| Crystal | Space group | Case | Functional | Remark | Change in fault energy per 1% of sites, estimated for a dilute random solid solution [mJ/m²] |
|---|---|---|---|---|---|
| Ru | Fm-3m | Se on Ru's site at the coherent twin boundary on (111) | DFT (r2SCAN) | this method missed its lab check; the reference site may not be converged | 21.8 |
| Ir | Fm-3m | Os on Ir's site at the coherent twin boundary on (111) | DFT (r2SCAN) | this method missed its lab check | -3.4 |
| cubic silver | Fm-3m, cubic | Zr substituting for Ag at an intrinsic stacking fault (ISF) on (111) | r²SCAN (VASP) | this method missed its lab check | 2.3 |
| cubic gold | Fm-3m, cubic | Ti substituting for Au at an intrinsic stacking fault (ISF) on (111) | DFT (r2SCAN) | this method missed its lab check | 4.4 |
| cubic copper | Fm-3m, cubic | Mn substituting for Cu at an intrinsic stacking fault (ISF) on (111) | DFT (r2SCAN) | this method missed its lab check | -1.2 |
| cubic platinum | Fm-3m, cubic | Au replacing Pt at the coherent twin interface with (111) twin plane | DFT (r2SCAN) | this method missed its lab check | -1.0 |
| Rh | Fm-3m | Al on Rh's site at the intrinsic stacking fault on (111) | DFT (r2SCAN) | this method missed its lab check | -11.9 |
| cubic aluminum | Fm-3m, cubic | W substituting for Al at an intrinsic stacking fault (ISF) on (111) | r²SCAN (VASP) | this method missed its lab check; a relaxation didn't converge; the reference site may not be converged; no larger than its uncertainty | -1.2 |
| hexagonal hafnium | P6_3/mmc, hexagonal | Zn_Hf at the (0001) I2 stacking fault | DFT (r2SCAN) | this method missed its lab check | -14.5 |
| hexagonal zirconium | P6_3/mmc, hexagonal | W_Zr at the (0001) I2 stacking fault | DFT (r2SCAN) | this method missed its lab check; a lower structure may be missing | -18.1 |